Task: estimate the r2SCAN+rVV10 result for the 119Sn Mössbauer effect in MnSn2SbS5 (#36).
Answer: ⟨δ⟩ relative to CaSnO3 or SnO2 3.30 mm/s